DFT results

Crystal	Space group	Case	Theory	Remark	ΔE_sub [eV]
rhombohedral Sb2Te3	R-3m	Be substituting for Sb, 1 in 14	PET-OMat-S+D3(BJ) (machine-learned potential)	-	0.52
cinnabar (HgS)	#154	silicon-on-mercury substitution (Si(Hg)), site fraction 1/12	r2SCAN+rVV10	-	1.20
In3S4	#141	sodium-on-indium substitution (Na(In)) (6-fold site), site fraction 1/12	DFT-PBEsol	-	-1.85
SrSc2O4	#63	lutetium-on-scandium substitution (Lu(Sc)), site fraction 1/12	hybrid DFT (HSE06)	-	0.33
VSe	#63	magnesium-on-vanadium substitution (Mg(V)), site fraction 1/16	DFT (r2SCAN)	-	-0.62
BaTi2Nb2O6	#65	fluorine-on-oxygen substitution (F(O)) (6-fold site), site fraction 1/18	hybrid DFT (HSE06)	-	-0.59
Ni3AgAl4	#123	iron-on-nickel substitution (Fe(Ni)) (site 1 of 2), site fraction 1/12	SevenNet-l3i5 (machine-learned potential)	-	0.25
cubic BaZrO3	-	palladium-on-zirconium substitution (Pd(Zr)), site fraction 1/8	hybrid DFT (HSE06)	-	10.13
ordered W0.5Mo0.5Pd2	#123	tantalum-on-tungsten substitution (Ta(W)), site fraction 1/9	BEEF-vdW	doubtful: it includes the strain energy of another functional's geometry	-1.01
Li2CoGeS4	#7	phosphorus-on-sulfur substitution (P(S)) (site 1 of 4), site fraction 1/16	SevenNet-l3i5 (machine-learned potential)	-	1.30
Hf4Ti2Al3C3	#15	nitrogen-on-carbon substitution (N(C)) (site 2 of 2), site fraction 1/6	r2SCAN+SOC	doubtful: it includes the strain energy of another functional's geometry	-1.76
SC16 GaAs	#205	bismuth-on-gallium substitution (Bi(Ga)), site fraction 1/16	PBEsol+D3(BJ)	doubtful: it includes the strain energy of another functional's geometry	1.11